First-principles data

Ga6NAs4Sb (space group Cm), neutral As vacancy (site 2 of 4), 36-atom cell, from the pure elements
functional: PBEsol
ΔEf: 1.46 eV

rhombohedral AgCaF3 (space group No. 161), neutral Cu at an interstitial site, 30-atom cell
functional: HSE06
remark: doubtful: a missing or small moment may come from starting with too little spin, or none
calculated largest spacing between adjacent energy levels near the Fermi level: 2.584 eV
calculated energy gap between occupied and unoccupied states: 0.000 eV

tetragonal SnMgCs2Te4 (100) (space group No. 121), 13.6 Å film
functional: r²SCAN
CBM depth below vacuum: 3.82 eV

tetragonal BeCN2 (110) (space group No. 122), 8.1 Å film
functional: HSEsol
calculated smallest valence-to-conduction band gap at the same k-point: 5.950 eV

orthorhombic W2NbCN2 (space group No. 38), O at the N position (next to 2 Nb and 4 W), 10% O
functional: r²SCAN
a: 2.861 Å
lattice constant b: 2.920 Å
length of lattice vector c: 15.13 Å
average distance from the impurity site to the 6 nearest atoms: 2.256 Å
relative change in mean atomic volume: 0.392 %

tetragonal YMg3Ca2 (space group No. 123), Zn at the Mg position (14-fold site), 1 in 12
functional: r²SCAN
electronic density of states near the Fermi level (within about 0.4 eV): 0.830 states/eV per atom

orthorhombic Pd5Rh (space group No. 65)
functional: PBEsol
calculated E_gap: 0.00 eV

YInSe3 (space group P3m1), neutral In vacancy, 35-atom cell, from the pure elements
functional: r2SCAN+D3(BJ)
remark: doubtful
ΔEf: 4.36 eV

tetragonal Pt2Rh (001) (space group No. 141), 11.6 Å film
functional: HISS
calculated E_gap: 0.00 eV

rhombohedral PdIr2Cr (11-20) (space group No. 166), 5.4 Å film
functional: PBEsol
γ_surf: 2.89 J/m2

hexagonal Cd2Gd (11-20) (space group No. 191), 9.8 Å film
functional: r²SCAN
electronic density of states near the Fermi level (within about 0.2 eV): 0.759 states/eV per atom
spin polarization near EF: 15.20 %
maximum atom-resolved spin moment: 7.646 μ_B

orthorhombic SnZn5Ca6 (space group No. 71)
functional: PBEsol
a: 5.110 Å
lattice constant b: 7.392 Å
length of lattice vector c: 15.38 Å
volumetric mass density: 3.922 g/cc
mean nearest-neighbor separation: 3.123 Å
average distance from Ca to its 14 nearest neighbors: 3.366 Å

LaCrO4 (space group P21/c)
functional: r2SCAN+rVV10
maximum atom-resolved spin moment: 0.808 μ_B

CaNiGa4 (space group Pmma), (001) surface, 20.5 Å film
functional: PBEsol
work function φ: 3.28 eV

rhombohedral Al2CaB2O7 (space group No. 155), Ga at the Al position, 1 in 8
functional: MACE-MPA-0 (machine-learned potential)
substitutional energy: 3.02 eV

trigonal MoSnPtS6 (space group No. 149), nanosheet, 3 layers
functional: r²SCAN
CBM depth below vacuum: 5.73 eV

trigonal NbTiCAs (11-20) (space group No. 164), 4.9 Å film
functional: r²SCAN
work function φ: 4.15 eV

trigonal Al5GaP4As2 (space group No. 156), neutral vacancy on the P sublattice (site 4 of 4), 36-atom cell
functional: PBEsol
remark: doubtful: the moment doesn't fit the electron count, so bands are partly filled on this k-mesh
net spin magnetic moment per cell: 0.875 μ_B
maximum atom-resolved spin moment: 0.078 μ_B

orthorhombic IrMoTi3 (001) (space group No. 63), 6.6 Å film
functional: HSE06
work function φ: 4.55 eV

Li2MgGeTe4 (space group I-4), I substituting for Te, 1 in 16
functional: r²SCAN
calculated largest spacing between adjacent energy levels near the Fermi level: 0.578 eV
calculated energy gap between occupied and unoccupied states: 0.377 eV

monoclinic AlScLu2O6 (space group No. 12)
functional: DSH
calculated largest spacing between adjacent energy levels near the Fermi level: 6.809 eV
calculated energy gap between occupied and unoccupied states: 6.809 eV

rhombohedral ZnSnF6 (zinc hexafluorostannate) (space group No. 148), (10-10)-oriented surface, 7.6 Å film
functional: PBEsol
ionisation energy: 8.52 eV

Nb3In (space group Pm-3n), Cu substituting for Nb, 1 in 24
functional: r2SCAN+rVV10
electronic density of states near the Fermi level (within about 0.4 eV): 1.015 states/eV per atom

tetragonal Al8V4Sc (space group No. 139), neutral vacancy on the Al sublattice (12-fold site), 26-atom cell, from the pure elements
functional: PBEsol
ΔEf: 3.04 eV